r2SCAN predicts that the As_O defect in monoclinic Ga2O3 (at the 4i position with 3 Ga nearest neighbours at 1.87 Å on average) has a distance between As and its nearest neighbor Ga in the -1 charge state of 2.24 angstrom and a Δr(As) from the lattice site, q = -1 of 0.63 angstrom. r2SCAN predicts that the As_N defect in wurtzite GaN [P63mc] has a distance between As and its nearest neighbor Ga in the +2 charge state of 2.27 angstrom, a Δr(As) from the lattice site, q = +2 of 0.10 angstrom, a distance between As and its nearest neighbor Ga in the +1 charge state of 2.26 angstrom, a Δr(As) from the lattice site, q = +1 of 0.08 angstrom, a distance between As and its nearest neighbor Ga in the 0 charge state of 2.23 angstrom and a Δr(As) from the lattice site, q = 0 of 0.04 angstrom.